Simulation summary

Q: What does PET-OMat-S (machine-learned potential) give for orthorhombic WVN₂ (No. 25) (-2.4% strain along the [001] axis, no transverse cell relaxation)?
A: The energy relative to the unstrained cell is 11.39 meV/atom and the uniaxial stress, positive in tension is -16.38 GPa.

Task: estimate the r2SCAN meta-GGA result for β-Ge3N4 (P63/m) (-1.2% biaxial strain in the (0001) plane).
Answer: mean electron mass 0.26 m_e